Simulation summary

[r2SCAN ΔSCF] non-crystalline Ga-Zn oxide of metal composition Ga:Zn = 1:5, Zn atom (with a share of the trapped electrons; neighbours O at 1.87 Å; nearest metal Zn at 2.45 Å; 3.75 Å from the defect) at an O vacancy holding one H (charge -1; as H on metal; the missing O was bonded to 2 Ga and 1 Zn; nearest metals Ga at 1.6 Å, Zn at 2.0 Å, Ga at 2.9 Å, Zn at 3.0 Å and Zn at 3.3 Å) (remark: not checked against measurements; a learned potential made the glass; metals trap two of the electrons, and in HSE06 such forms are almost never as stable as charge +1; without the cell's charged background, about 0.2 eV higher per unit of positive charge): Zn 2p core-level binding energy shift relative to the Zn average in the defect-free film = 0.27 eV
[r2SCAN on r2SCAN+rVV10 geometries] α-cristobalite SiO2(101) with 4.9 single silanols per nm², C atom (in C4H10O2Sb; bonded to 3 H and C; one of 2 alike) of the adsorbed product of the step O-H* + Sb(OEt)3 → O-Sb(OEt)2* + EtOH, coverage 0.61 per nm² (remark: the product may have lower forms): ground-state QTAIM charge of C = -0.02 e, range (max − min) of C 1s shifts over like atoms in the initial-state approximation = 0.31 eV
[HSE06 on r2SCAN geometries] cubic SiC (space group #216), Li_i at the Si-terminated core of the 30° Shockley partial, Burgers vector 1/6⟨112⟩, line along ⟨110⟩, glide plane (111), core structure: glide set, with its core atoms paired along the line, one defect per 12.3 Å of line (remark: the same calculation in r2SCAN missed its lab check in Si): segregation energy to the dislocation for charge state +1, sign chosen so that positive means attraction = 0.81 eV
[rev-vdW-DF2] adlayer of EtCp on Al/Ru-terminated RuAl(110), supercell area of 1.77 nm²: electron work function at a surface coverage of 2.3 nm⁻² = 3.48 eV, average QTAIM (Bader) charge per adsorbate at 2.3 nm⁻² = -0.85 e, electron work function at a surface coverage of 2.8 nm⁻² = 3.54 eV, average QTAIM (Bader) charge per adsorbate at 2.8 nm⁻² = -0.81 e, electron work function at a surface coverage of 3.9 nm⁻² = 3.48 eV, average QTAIM (Bader) charge per adsorbate at 3.9 nm⁻² = -0.89 e
[DFT (r2SCAN)] non-crystalline Ga-Zn oxide of metal composition Ga:Zn = 5:1, O atom (of a hydroxyl; neighbours Ga at 1.87 Å (which has 4 O), Ga at 1.91 Å (4 O); H at 0.988 Å; 0.99 Å from the defect) at two interstitial H from a split H2 (charge 0; as one H on metal and a hydroxyl; the metals nearest to either H are Ga at 1.6 Å, Ga at 2.4 Å, Ga at 2.5 Å, Zn at 2.8 Å and Ga at 3.0 Å) (remark: such values missed their lab check; a learned potential made the glass): C_Q(¹⁷O) = 7.60 MHz, ηQ = 0.46
[hybrid DFT (HSE06)] tetragonal SrTiO3, Sr vacancy (VSr), M_tot = 1 μ_B at q = -1, M_tot = 0 μ_B at q = -2 (remark: one charge is never the lowest (negative U); depends on the cell's size; may include a distortion of the host itself; such barriers missed their lab check, and real ones can be far lower): classical barrier to electron trapping by the defect in charge state -1, from configuration-coordinate curves = 0.72 eV
[RPBE//rev-vdW-DF2] surface step Ru(CO)4* + O* → Ru(CO)3* + CO2* on an Ru(0001) slab carrying 5.0 preadsorbed O atoms per nm², supercell area of 1.59 nm² (remark: a ligand is bound by another atom than usual; the barrier may be too low, as DFT didn't follow the whole path; DFT didn't follow the whole path): Ea relative to separately adsorbed reactants = 1.59 eV
[rev-vdW-DF2] layer of H adatoms on Si-terminated Mo3Si(110), hydrogen coverage 10.3 nm⁻² (remark: this method missed its lab check on pure metals): average adsorption energy per H atom with respect to ½ H2(g), negative for exothermic adsorption = -0.15 eV